alpha-B (space group #166), -1.6% biaxial strain in the (10-10) plane by HSE06 => computed energy band gap 1.94 eV [observed: unstrained B (phase not stated): band gap 1.5 eV (0 K)]